Simulation summary

MACE-MPA-0 (machine-learned potential) run on tetragonal SmYAu2Bi4 [P4mm] (remark: without LO-TO splitting) finished: top optical phonon = 115 cm⁻¹
SevenNet-l3i5 (machine-learned potential) run on orthorhombic CoFeB2 [Amm2] (remark: without LO-TO splitting) finished: top optical phonon = 647 cm⁻¹
DFT-PBEsol run on InGaZnO4 [R3m], -2.4% biaxial strain in the (0001) plane (remark: without LO-TO splitting) finished: top optical phonon = 630 cm⁻¹
PET-OMat-S (machine-learned potential) run on orthorhombic TaNbC2 [Pmma] (remark: without LO-TO splitting) finished: top optical phonon = 651 cm⁻¹
PET-MAD-S 1.6+D3(BJ) (machine-learned potential) run on CdHgTe2 [P3m1] (remark: without LO-TO splitting) finished: top optical phonon = 147 cm⁻¹
DFT-r2SCAN run on cubic BaBrI [F-43m], under an applied pressure of 2 GPa (remark: without LO-TO splitting) finished: top optical phonon = 106 cm⁻¹
DFT-PBE run on fluorite-type barium chloride, uniaxial strain ε = -1.5% along [001] (remark: without LO-TO splitting) finished: top optical phonon = 161 cm⁻¹
DFT-PBEsol run on rhombohedral CuGaSTe [R3m], under uniaxial strain of +2% in the [0001] direction, other dimensions fixed (remark: without LO-TO splitting) finished: top optical phonon = 359 cm⁻¹
PET-OMAD-S (machine-learned potential) run on orthorhombic TaNb3N4 [Pmm2] (remark: without LO-TO splitting) finished: top optical phonon = 545 cm⁻¹
revPBE+D3(BJ)-ATM run on rock-salt LaSb [Fm-3m] (remark: without LO-TO splitting) finished: top optical phonon = 129 cm⁻¹
PET-MAD-S 1.6 (machine-learned potential) run on tetragonal InGaN2 [P-4m2] (remark: without LO-TO splitting) finished: top optical phonon = 626 cm⁻¹
DFT-r2SCAN run on MoTe2 (molybdenum ditelluride), 2D sheet (remark: without LO-TO splitting) finished: top optical phonon = 293 cm⁻¹
MACE-MPA-0 (machine-learned potential) run on Zn5S3SeTe [R3m] (remark: without LO-TO splitting) finished: top optical phonon = 303 cm⁻¹
MACE-MPA-0 (machine-learned potential) run on tetragonal RuCu2Co2 [I4/mmm] (remark: without LO-TO splitting) finished: top optical phonon = 245 cm⁻¹
PET-OMAD-S (machine-learned potential) run on Sn2Hf3Ge5 [R3m] (remark: without LO-TO splitting) finished: top optical phonon = 225 cm⁻¹
DFT-PBE run on B2 CoFe (remark: without LO-TO splitting) finished: top optical phonon = 248 cm⁻¹